DFT results

LaCu2Si2 (#139), after r2SCAN structural relaxation / LAK / ballistic conductance per area (across the (001) plane) 0.493 ×10¹⁵ S/m² / ballistic conductance per area (across the (100) plane) 0.477 ×10¹⁵ S/m² / ballistic conductance per area (across the (110) plane) 0.449 ×10¹⁵ S/m² / ballistic conductance per area (across the (101) plane) 0.482 ×10¹⁵ S/m² / ballistic conductance per area (across the (111) plane) 0.458 ×10¹⁵ S/m²
LuRuB2 (#62), relaxed using the r2SCAN functional, b the shortest axis and c the longest / LAK / ballistic conductance per area (across the (001) plane) 0.332 ×10¹⁵ S/m² / ballistic conductance per area (across the (100) plane) 0.315 ×10¹⁵ S/m² / ballistic conductance per area (across the (010) plane) 0.357 ×10¹⁵ S/m² / ballistic conductance per area (across the (110) plane) 0.335 ×10¹⁵ S/m² / ballistic conductance per area (across the (101) plane) 0.320 ×10¹⁵ S/m² / ballistic conductance per area (across the (011) plane) 0.351 ×10¹⁵ S/m²